gallium phosphide (space group F4̄3m, No. 216), γ-line for a rigid shift of 1/2[11̄0] on the (111) plane, shuffle plane, p-type with a carrier density of 2×10²⁰ cm⁻³ / LDA on r2SCAN geometries (remark: not checked against measurements) / γ_usf with in-plane atomic positions held fixed and relaxation along the plane normal 1430 mJ/m²